AlGa3Sb4 (P-43m) by PBE+D4 => volume 28.9 Å³/atom
O4TiV (010) surface (Cmmm), 6.4-Å-thick slab by LDA => net magnetic moment 0.17 μB/atom
CsCl-type InRh (110) surface, 6.8-Å-thick slab by PBEsol => calculated band gap 0.00 eV
HfO4Ti (Pc) by PBE => lattice constant a 4.875 Å, lattice constant b 5.387 Å, lattice constant c 5.040 Å
In3Sn (Cmmm) by revPBE+D3 => density of states within about 0.4 eV of the Fermi level 0.476 states/eV per atom
AuNi2Sn, (110) slab, approximately 9 Å thick, with Si on the outermost Sn sites by PBEsol => mean distance to the nearest neighbour 2.457 Å, height between the outermost atoms 6.490 Å, distance from a replaced site to the nearest atom of the rest of the film 2.295 Å
MoReS4 (C2/m), nanosheet, number of layers: 1 by PBE+D3(BJ) => cleavage energy 0.59 J/m2
CoNiPd (P3m1) by r²SCAN => density of states within about 0.4 eV of the Fermi level 1.009 states/eV per atom, spin polarisation near the Fermi level -70.44 %, largest spin moment on one atom 2.030 μB
In4MgO8Zn (F-43m) by PBEsol => formation energy -1.79 eV/atom
MoSi4W (Cmme) by PET-MAD-S 1.6 (machine-learned potential) => bulk modulus 196 GPa
wurtzite AsGa (10-10) surface (P6_3mc), 3.5-Å-thick slab by PBEsol => calculated band gap 1.73 eV; vs measured: bulk AsGa (zincblende, F-43m): band gap 1.42 eV (298 K)
CoFeSi (P-3m1), Ga(Fe) center (site 2 of 2), ε_biaxial = -1.2%, strain plane (0001) in the ordered-cell basis, Ga doping level 25% by WC => density of states within about 0.4 eV of the Fermi level 0.660 states/eV per atom, spin polarisation near the Fermi level 3.23 %, net spin moment of the cell 7.107 μB, largest spin moment on one atom 2.730 μB